First-principles data

| Formula | Symmetry | System | Functional | Remark | Average electron effective mass [m₀] |
|---|---|---|---|---|---|
| ordered MoS₀.₅Se₁.₅ | P3m1 | - | RPBE | - | 0.57 |
| CsKPtC₂ | P2/m | 1 + 1 superlattice | GGA-PBEsol | - | 0.24 |
| ZrSnSSe₃ | P3m1 | 1 + 1 superlattice | GLLB-SC | - | 0.42 |
| In2MgZnSi2N6 | P1 | 1 + 1 superlattice | GGA-PBEsol | - | 0.25 |
| Ag2TaNbO6 | R32 | 2 + 2 superlattice | GGA-PBEsol | - | 0.45 |
| chalcopyrite silver indium ditelluride | - | - | r²SCAN | - | 0.06 |
| ScTlS2 | R-3m | - | GGA-PBE | - | 0.87 |
| CuGaSeS | P4̄ | 2 + 2 superlattice | GGA-PBEsol | doubtful: the gap is so narrow that the bands may be inverted | 0.05 |
| ScAlB₂N₄ | P3m1 | 3 + 3 superlattice | GGA-PBE | - | 1.29 |
| In4AlGaN6 | Pc | 2 + 2 superlattice | PBE+D3 | doubtful: the gap is so narrow that the bands may be inverted | 0.04 |
| HfGeSi₂O₈ | Imm2 | 1 + 1 superlattice | GGA-PBEsol | - | 0.38 |
| Zn₄TeSSe₂ | P3m1 | 1 + 1 superlattice | r²SCAN | - | 0.14 |